First-principles data

LAK on r2SCAN geometries run on low-density amorphous InGaZnO4 (5.24 g/cm³), O atom (bonded to 2 In, 1 Ga and 1 Zn at 1.84 to 2.30 Å), pristine, quenched model 6 (remark: such values missed their lab check; a learned potential made the glass) finished: ¹⁷O C_Q = -2.68 MHz